Within HSE06 on r²SCAN geometries, an O atom (bonded to 1 In, 1 Ga and 1 Zn at 1.85 to 2.08 Å) (the lower in coupling of 2 such) in amorphous In-Ga-Zn oxide (In:Ga:Zn = 1:3:2) (defect-free, quenched sample 4) (remark: such values missed their lab check; a learned potential made the glass) is found to have a nuclear quadrupole coupling constant C_Q of ¹⁷O of 4.33 MHz.
An O atom (bonded to 2 In and 1 Zn; 3.86 Å from the defect) at an O vacancy holding one H (charge +1; as H on metal; the missing O was bonded to 1 In, 1 Ga and 2 Zn; nearest metals Zn at 1.6 Å, In at 2.0 Å, Ga at 2.5 Å, Zn at 3.1 Å and Zn at 3.3 Å) in amorphous In-Ga-Zn oxide (In:Ga:Zn = 1:1:2) was studied in HSE06 on r²SCAN geometries (remark: such values missed their lab check; a learned potential made the glass; includes a lasting rearrangement of the glass), where its nuclear quadrupole coupling constant C_Q of ¹⁷O equals 4.51 MHz.
An O atom (bonded to 1 In and 3 Zn; 3.91 Å from the defect) at interstitial H (charge +1; as a hydroxyl; nearest metals Zn at 2.4 Å, Zn at 2.4 Å, Zn at 2.4 Å, Zn at 2.5 Å and Zn at 2.5 Å) in a-InZnO (In:Zn = 1:5) was studied in DFT (r2SCAN) (remark: such values missed their lab check; a learned potential made the glass), where its nuclear quadrupole coupling constant C_Q of ¹⁷O equals 2.35 MHz and its asymmetry parameter η of the electric field gradient tensor equals 0.10.
An O atom (bonded to 3 In and 1 Ga; 2.97 Å from the defect) at an O vacancy holding one H (charge +1; as H on metal; the missing O was bonded to 2 In and 2 Ga; nearest metals In at 2.0 Å, Ga at 2.3 Å, In at 2.3 Å, Ga at 2.4 Å and In at 2.9 Å) in In-Ga-Zn oxide (amorphous, 3:2:1 metal atomic ratio) was studied in LAK on r²SCAN geometries (remark: such values missed their lab check; a learned potential made the glass), where its nuclear quadrupole coupling constant C_Q of ¹⁷O equals 1.84 MHz.
An O atom (bonded to 3 In and 1 Zn; 3.81 Å from the defect) at interstitial H (charge +1; as a hydroxyl; nearest metals In at 2.8 Å, Zn at 2.9 Å, In at 3.0 Å, Zn at 3.0 Å and In at 3.1 Å) in amorphous InGaZnO4 of low density (5.24 g/cm³) was studied in LAK on r²SCAN geometries (remark: such values missed their lab check; a learned potential made the glass; includes a lasting rearrangement of the glass), where its nuclear quadrupole coupling constant C_Q of ¹⁷O equals -2.46 MHz.
An O atom (bonded to 2 In and 1 Ga at 1.81 to 2.12 Å) in In-Ga-Zn oxide (amorphous, 2:1:1 metal atomic ratio) (defect-free, melt-quenched sample 6) was studied in r²SCAN with semicore states (remark: such values missed their lab check; a learned potential made the glass), where its nuclear quadrupole coupling constant C_Q of ¹⁷O equals 5.54 MHz.
An O atom (bonded to 3 In; 2.87 Å from the defect) at interstitial H (charge -1; as H on metal; nearest metals In at 1.8 Å, In at 2.0 Å, Ga at 3.3 Å, Ga at 3.4 Å and Ga at 3.5 Å) in a-InGaO (In:Ga = 3:1) was studied in DFT (r2SCAN) (remark: such values missed their lab check; a learned potential made the glass; usually not the lowest form at this charge; includes a lasting rearrangement of the glass), where its nuclear quadrupole coupling constant C_Q of ¹⁷O equals 4.39 MHz and its asymmetry parameter η of the electric field gradient tensor equals 0.07.
An O atom (neighbours In at 2.17 Å (which has 6 O), In at 2.20 Å (6 O), In at 2.22 Å (5 O), In at 2.35 Å (6 O); 3.88 Å from the defect) at an O vacancy holding one H (charge +1; as H on metal; the missing O was bonded to 4 In; nearest metals In at 2.0 Å, In at 2.1 Å, In at 2.2 Å, In at 2.8 Å and In at 3.7 Å) in amorphous In-Ga-Zn oxide (In:Ga:Zn = 4:1:1) was studied in LAK on r²SCAN geometries (remark: such values missed their lab check; a learned potential made the glass), where its nuclear quadrupole coupling constant C_Q of ¹⁷O equals 1.82 MHz and its asymmetry parameter η of the electric field gradient tensor equals 0.28.
Within r²SCAN with semicore states, an O atom (bonded to 3 In at 2.08 to 2.12 Å) in In2O3 (amorphous) (defect-free, melt-quenched sample 4) (remark: such values missed their lab check; a learned potential made the glass) is found to have a nuclear quadrupole coupling constant C_Q of ¹⁷O of 2.49 MHz.
Within DFT (r2SCAN), an O atom (bonded to 3 In and 1 Zn; 2.80 Å from the defect) at an O vacancy holding two H (charge +2; as one H on metal and a hydroxyl; the missing O was bonded to 3 In; nearest metals In at 1.8 Å, In at 2.5 Å, In at 2.7 Å, Zn at 3.3 Å and In at 3.5 Å) in In-Ga-Zn oxide (amorphous, 3:1:1 metal atomic ratio) (remark: such values missed their lab check; a learned potential made the glass) is found to have a nuclear quadrupole coupling constant C_Q of ¹⁷O of 2.47 MHz and an asymmetry parameter η of the electric field gradient tensor of 0.76.
An O atom (bonded to 3 Ga; 3.47 Å from the defect) at an O vacancy (charge 0; the missing O was bonded to 3 Ga; nearest metals Ga at 1.6 Å, Ga at 1.6 Å, Ga at 3.0 Å, Ga at 3.1 Å and Ga at 3.8 Å) in Ga2O3 (amorphous) was studied in LAK on r²SCAN geometries (remark: such values missed their lab check; a learned potential made the glass; the sign means little, as η is near 1), where its nuclear quadrupole coupling constant C_Q of ¹⁷O equals -5.07 MHz.
An O atom (bonded to 1 In, 1 Ga and 1 Zn; 2.50 Å from the defect) at an O vacancy holding one H (charge -1; as H on metal; the missing O was bonded to 1 In, 1 Ga and 1 Zn; nearest metals Ga at 1.6 Å, In at 2.2 Å, Zn at 2.9 Å, In at 3.3 Å and In at 3.5 Å) in In-Ga-Zn oxide (amorphous, 5:1:6 metal atomic ratio) was studied in HSE06 on r²SCAN geometries (remark: such values missed their lab check; a learned potential made the glass; it may ionize in a larger cell; metals trap two of the electrons, and in HSE06 such forms are almost never as stable as charge +1), where its nuclear quadrupole coupling constant C_Q of ¹⁷O equals 5.19 MHz.
An O atom (bonded to 3 In and 1 Zn; 3.80 Å from the defect) at an O vacancy holding one H (charge +1; as H on metal; the missing O was bonded to 3 In and 1 Zn; nearest metals Zn at 1.6 Å, In at 2.1 Å, In at 2.6 Å, Zn at 3.0 Å and In at 3.0 Å) in In-Ga-Zn oxide (amorphous, 5:1:3 metal atomic ratio) was studied in DFT (r2SCAN) (remark: such values missed their lab check; a learned potential made the glass), where its nuclear quadrupole coupling constant C_Q of ¹⁷O equals 2.56 MHz and its asymmetry parameter η of the electric field gradient tensor equals 0.13.
An O atom (bonded to 3 In and 1 Zn at 2.10 to 2.21 Å) in a-InZnO (In:Zn = 5:1) (defect-free, melt-quenched sample 2) was studied in r²SCAN with semicore states (remark: such values missed their lab check; a learned potential made the glass), where its nuclear quadrupole coupling constant C_Q of ¹⁷O equals -1.11 MHz.
An O atom (bonded to 3 Ga; 2.54 Å from the defect) at an O vacancy holding one H (charge +1; as H on metal; the missing O was bonded to 3 Ga; nearest metals Ga at 1.8 Å, Ga at 1.8 Å, Ga at 2.2 Å, Ga at 3.5 Å and Ga at 3.9 Å) in a-InGaO (In:Ga = 1:5) was studied in DFT (r2SCAN) (remark: such values missed their lab check; a learned potential made the glass), where its nuclear quadrupole coupling constant C_Q of ¹⁷O equals 6.06 MHz and its asymmetry parameter η of the electric field gradient tensor equals 0.15.
Within HSE06 on r²SCAN geometries, an O atom (bonded to 3 Zn; to 4 Zn without the defect; 3.25 Å from the defect) at an O vacancy (charge 0; the missing O was bonded to 1 Ga and 2 Zn; nearest metals Ga at 1.5 Å, Zn at 1.7 Å, Zn at 1.7 Å, Zn at 3.4 Å and Zn at 3.4 Å) in amorphous In-Ga-Zn oxide (In:Ga:Zn = 1:1:4) (remark: such values missed their lab check; a learned potential made the glass) is found to have a nuclear quadrupole coupling constant C_Q of ¹⁷O of 4.34 MHz.